First-principles data

Calculations on Ag2S3SeSiSr (space group P1) with hybrid DFT (HSE06) yield an electronic contribution to the dielectric constant of 5.63, an optical index n of 2.37, a birefringence of 0.202, a below-bandgap Fresnel reflectance of 0.166 and an electronic polarisability of 26.4 Å³ per formula unit.